DFT results

amorphous SiO2 with 4.1 OH/nm², reaction O-H* + O-Ru(C5H5)* → (O)2Ru* + CpH (later ligand exchange; following O-H* + RuCp2 → O-Ru(C5H5)* + CpH; the grafted Ru is bonded to one O and one OH of the surface), 1.45 nm² simulation cell
functional: transition-state theory on ωB97M-V//r2SCAN+rVV10
remark: r2SCAN+rVV10 missed its lab check on barriers; a spin crossing wasn't calculated; may be largely strain; one patch of a glass that a learned potential made; the products lie above the transition state
log10[k(100 °C)/s⁻¹]: -4.3
log10[k(200 °C)/s⁻¹]: -0.6
log10[k(300 °C)/s⁻¹]: 1.7
log10[k(400 °C)/s⁻¹]: 3.4

gas-phase abstraction reaction of H atoms with TiI4 to give TiI3 and HI
functional: ωB97X-D3(BJ)
partial atomic charge (Hirshfeld) on Ti in product 1: 0.28 e
r_H–I (new bond in product 2): 1.61 Å
Mayer bond order of the new H-I bond in the second product: 0.99

short-circuited Nb(110)/wurtzite Al0.67Sc0.33N(0001)/Nb(110) capacitor, 8 cation planes thick, ordered alloy with zigzag chains of the rarer cation, bcc Nb strained to fit the film, abrupt single-domain model, planes counted from the interface that the polarization points away from
functional: r2SCAN+rVV10
remark: not checked against measurements; the electrode is strained by up to 5.1%
DOS at the Fermi level in cation layer 1: 0.058 per eV per cation
DOS at the Fermi level in cation layer 2: 0.0061 per eV per cation
DOS at the Fermi level in cation layer 3: 0.00094 per eV per cation
DOS at the Fermi level in cation layer 4: 0.00019 per eV per cation
DOS at the Fermi level in cation layer 5: 0.00041 per eV per cation
DOS at the Fermi level in cation layer 6: 0.0022 per eV per cation

CH3C* on Co/Si-terminated CoSi(100), periodic surface cell of 1.17 square nanometres
functional: r2SCAN+rVV10//rev-vdW-DF2
remark: not checked against measurements; the surface itself rearranges; lies above a mixture of thinner and denser layers in rev-vdW-DF2; the slab's lower magnetic state isn't used
ΔE_f per adsorbate at 9.4 nm^-2 vs. CH4(g) and H2(g), mean: 2.71 eV

silicon (100) surface (2×1) whose dimers each carry one hydrogen atom and one OH group, with all the groups on the same side of the row, C atom (in C7H6O; bonded to 3 C) of reacted benzaldehyde (inserted into a surface Si-Si bond), adsorbate coverage of 0.85 per nm²
functional: PBEsol ΔSCF on r2SCAN+rVV10 geometries
remark: not checked against measurements; other products may be lower
core-level C 1s binding-energy shift (relative to C bonded to 3 C in gaseous benzaldehyde): -1.72 eV

GaN (wurtzite), Si content 12.5% of cation sites, compensating cation vacancies 4.17% of cation sites, fully relaxed, single Ga40Si6N48 SQS
functional: hybrid DFT (HSE06)
remark: this method missed its lab check
calculated E_g (counting any defect levels): 2.53 eV

Pca2_1 HfO2:Sn with 6.25% Sn on the cation sublattice and 3.12% uncompensated O vacancies on the O sublattice, fully relaxed (zero stress), one Hf30Sn2O62 SQS realization, single ferroelectric domain, Voigt axes 1 ∥ long lattice vector and 3 ∥ P counted from fluorite
functional: hybrid DFT (HSE06)
remark: not checked against measurements
piezoelectric tensor component d33: -1.2 pm/V
piezoelectric tensor component d31: -4.9 pm/V
piezoelectric tensor component d32: -2.3 pm/V
piezoelectric tensor component d15: -5.2 pm/V
piezoelectric tensor component d24: 5.2 pm/V
d33,f of a substrate-clamped film along the c axis: -3.07 pm/V

appearance of H⁺ from gaseous SbHF under electron impact (co-products: SbF + 2 e⁻)
functional: B2GP-PLYP-D3(BJ)//ωB97X-D3(BJ)
remark: not checked against measurements
0 K thermochemical threshold energy: 16.04 eV